First-principles data

tetragonal HgZnCuBS$_{4}$ (I$\bar{4}$) (on the lattice of CuZnHgBSe4) was studied in DFT (r2SCAN), where its theoretical smallest direct gap equals 0.373 eV.

Na₂MnSnS₄ (I4̄) was studied in DFT-PBEsol, where its formation energy equals -0.75 eV per atom.

trigonal VTi$_{3}$S$_{6}$Se$_{2}$ (P3m1) was studied in DFT (r2SCAN), where its density of states within about 0.4 eV of the Fermi level equals 0.402 states/eV per atom, its spin polarisation near the Fermi level equals 5.47 % and its largest spin moment on one atom equals 1.032 μB.

tetragonal PtB (I4/mmm) (+1.8% shear strain between [110] and [001]) was studied in hybrid DFT (HSE06), where its density of states within about 0.2 eV of the Fermi level equals 0.072 states/eV per atom.

Within rev-vdW-DF2, ZrMo3Se2Te6 (P3m1) is found to have a formation energy of -0.44 eV per atom.

Within hybrid DFT (HSE06), tetragonal BiNiPd$_{6}$ (P4/mmm) (+2% uniaxial strain along [001], other dimensions held) is found to have a net magnetic moment of 0.29 μB per atom.

cubic Au (Fm$\bar{3}$m) (-1.5% biaxial strain in the (111) plane) was studied in rSCAN, where its density of states within about 0.2 eV of the Fermi level equals 0.269 states/eV per atom, its mean Fermi velocity equals 14.33 10⁵ m/s and its mean in-plane stress, positive in tension equals -2.382 GPa.

Within MACE-MPA-0 (machine-learned potential), monoclinic Co$_{2}$Ir$_{3}$W (C2/m) is found to have a volume of 13.7 Å³ per atom.

Within DFT-PBEsol, tetragonal AlCrF$_{6}$ (P4/mmm) (P4/mmm order with 67% unlike pairs) is found to have a largest spin moment on one atom of 2.452 μB and an energy relative to the Fm-3m order of 8.681 meV/atom.

Within DFT (r2SCAN), orthorhombic Cu$_{5}$AuAg$_{2}$ (Amm2) is found to have a formation energy of 0.05 eV per atom.

Within PET-OMat-S (machine-learned potential), famatinite-type GaIn$_{3}$As$_{4}$ (I$\bar{4}$2m) (-3% uniaxial strain along [001]) is found to have a volume of 27.8 Å³ per atom.

Within DFT-PBEsol, tetragonal Pb$_{3}$Rh$_{4}$HfLa$_{2}$ (P$\bar{4}$m2) is found to have a density of states within about 0.2 eV of the Fermi level of 0.653 states/eV per atom.

Ti4Co (Ibam) was studied in DFT-PBEsol, where its formation energy equals -0.11 eV per atom.

orthorhombic ZrAg$_{2}$Se$_{3}$ (Cmc2$_{1}$) was studied in hybrid DFT (HSE06), where its theoretical band gap equals 1.32 eV.

Within N12-SX, Ca2ZnNSb (P21/m) (on the lattice of Sr2ZnNSb) is found to have a theoretical band gap of 0.92 eV.

Within DFT (r2SCAN), tetragonal Sc$_{2}$Rb$_{2}$Sb$_{2}$S (I4/mmm) is found to have a volume of 32.4 Å³ per atom.